Ta2VN3 (P-62m, hexagonal) by r²SCAN → bulk modulus B0 316 GPa
B2P2O7F2 (P1, triclinic) by r²SCAN → bulk modulus B0 34 GPa
KNbTe2 (P31m, trigonal) by r2SCAN+rVV10 → bulk modulus B0 44 GPa
K2Li2Ba4Ag4Po3Te9 (P1) by r2SCAN+rVV10 → bulk modulus B0 33 GPa